First-principles data

compound	space group	functional	shortest distance between two atoms [Å]
Ge₂SiC₃	#8	DFT (PBE)	1.572